First-principles data

Within r2SCAN meta-GGA, Ti at the Σ5 (210)[001] symmetric tilt grain boundary in fcc Al (one solute atom per 0.89 nm²) (remark: not checked against measurements; may depend on the cell's size) is found to have a surface segregation energy from a substitutional site in bulk Al, solute at its most stable site on either fracture surface (negative if bound) of 0.05 eV.